Simulation summary

HfSe2 (C2/m) by r2SCAN+D3(BJ) → unit cell dimension a 6.484 Å, lattice constant b 3.745 Å, length of lattice vector c 18.88 Å, crystallographic density D_x 7.361 g/cm3, mean distance to the closest neighbouring atom 2.662 Å, mean Se–neighbor distance (3 nearest neighbors) 2.662 Å [measured: HfSe2 (P-3m1): density 7.46 g/cm³]